Computed values

We ran DFT-r2SCAN on GdPt2In (No. 194) and found that its formation energy per atom is -1.0 eV atom⁻¹. We ran DFT-r2SCAN on Pt3Sn2Sb4 (No. 6) and found that its atomic volume is 24 A^3/atom. We ran r²SCAN+rVV10 on La5Sb4S (No. 166) and found that its shear modulus is 35 GPa and its Young's modulus of elasticity is 88 GPa. We ran r²SCAN+U on La4MgMo2O12 (No. 2) and found that its bulk modulus is 145 GPa. We ran a search for surface states (r²SCAN+rVV10) on Cu2ZnSiTe2Se2 (No. 5) (remark: a learned potential puts a cut that couldn't be used 0.07 J/m² lower) and found that its calculated portion of the bandgap spanned by surface states is 0.84 eV. When CsFeF3 (No. 15) is calculated with r²SCAN+U, the theoretical density is 5.00 g/cm3 and the energy above the lowest-energy combination of other phases is -18 meV per atom. We ran DFT-r2SCAN on SrZnO2 (No. 62) and found that its theoretical density is 5.59 g/cm3, its energy above the lowest-energy combination of other phases is -13 meV per atom and its atomization energy per atom is 4.56 eV atom⁻¹. We ran r²SCAN+D4 on TmBiTe3 (No. 160) and found that its bulk modulus is 28 GPa. We ran DFT-r2SCAN on Y2HfCu4Ge4 (No. 44) and found that its magnetization M is 0.0 μB/atom. When SrAg3As2 (No. 12) is calculated with r²SCAN+rVV10, the elongation of the Wulff shape is 1.05, the equilibrium crystal shape (ECS) flatness is 1.13, the dominant facet family's share of the equilibrium crystal shape (ECS) area is 17 %, the average surface energy of the equilibrium crystal shape is 0.818 J/m2, the E_form (5 nm NP) is -0.310 eV atom⁻¹ and the sphericity of the equilibrium crystal shape is 0.94. When AgCuZnSnTe4 (No. 82) is calculated with r²SCAN+rVV10, the theoretical density is 6.02 g/cm3 and the energy above the lowest-energy combination of other phases is 20 meV per atom. We ran r²SCAN+rVV10 on the (20-1) surface of In3SbTe3 (Cm) (remark: may be polar) and found that its surface energy is 0.5 J/m2. When the (001) surface of NiRuS4 (P21/c) is calculated with DFT-r2SCAN, the surface energy is 0.9 J/m2. When LiHfON (No. 123) is calculated with r²SCAN+rVV10, the magnetization M is 0.0 μB/atom. We ran PET-MAD corrected by r²SCAN, by classical dynamics at 300 K on NbGeSb (P4/nmm) (temperature: 1200) and found that its linear expansion coefficient α at 300 K from MD with a DFT-corrected force field is 10.0 ppm/K. When interstitial C in MgHgZn2Se4 (I-42m) is calculated with r²SCAN+rVV10, the binding energy (BE) of one additional C atom is -5.10 eV, the V(host + one C atom) − V(host) is 13.8 Å3 and the difference in total cell magnetic moment (with minus without one interstitial C atom) is 2 μ_B. We ran HSEsol on Ag16HgCd7Si8S32 (No. 8) and found that its magnetization M is 0.0 μB/atom. We ran r²SCAN+rVV10 on CsPrHgSe3(130) surface (No. 63) and found that its surface energy is 0.4 J/m2. When TaBSe (No. 166) (scheme: MBD-FI, parts: layers) is calculated with HSE06 without dispersion (on r²SCAN+D4's structures), the HSE06 interlayer binding energy without van der Waals correction is -1.4 meV/Å^2. We ran r²SCAN+rVV10 on Hg5Br2 (No. 15) and found that its theoretical density is 9.94 g/cm3, its energy above the lowest-energy combination of other phases is 41 meV per atom and its atomization energy per atom is 1.19 eV atom⁻¹. When interstitial P in ε-Bi2O3 (No. 56) is calculated with the study of a defect (r²SCAN, against HSE06's band edges), the defect formation energy at mid-gap under the most favorable growth conditions is 1.36 eV and the ΔEf of the interstitial (EF at mid-gap, μ of the pure element) is -3.56 eV. We ran DFT-r2SCAN on the (11-2) surface of NbRh (P2/m) and found that its work function Φ is 4.4 eV. When Dy3Ir3Ga8 (No. 71) is calculated with DFT-r2SCAN, the atomic volume is 18 A^3/atom. When La6UO12 (No. 148) is calculated with DFT-HSE06, the calculated Eg^dir is 3.76 eV. We ran HSE06 with spin-orbit coupling on ordered Sn0.25Ge0.75Te (No. 160) and found that its calculated Eg is 0.2 eV. When interstitial P in La2MgRuO6 (No. 148) is calculated with DFT-r2SCAN, the V(host + one P atom) − V(host) is 24.2 Å3 and the difference in total cell magnetic moment (with minus without one interstitial P atom) is -5 μ_B. We ran DFT-HSE06 on CuNbO3 (C2/m) and found that its calculated Eg is 2.2 eV. In experiments on it, the band gap is 2.0 eV (monoclinic). When AgCuHgSnS4 (I-4) is calculated with DFT-HSE06, the calculated Eg is 0.7 eV. When CaLa2Te3 (No. 164) is calculated with r²SCAN+rVV10, the magnetization M is 0.0 μB/atom. We ran DFT-r2SCAN on Ni7BeSi16 (No. 225) and found that its bulk modulus is 149 GPa. We ran the study of doping limits (r²SCAN, against HSE06's band edges) on Al2SnTe (I-42d) and found that its upper limit of the Fermi level under n-type doping, measured down from the CBM is 0.40 eV and its p-type Fermi-level pinning energy above the valence-band maximum is 0.26 eV. When As replacing Se in Nd3NSe3 (No. 62) is calculated with r²SCAN+rVV10, against HSE06's band edges (remark: 4f levels left out), the energy separation between the deepest defect level and the nearest band edge is 0.54 eV, the donor depth below Ec is 1.32 eV and the depth of the impurity acceptor level above the top of the valence band is 0.54 eV.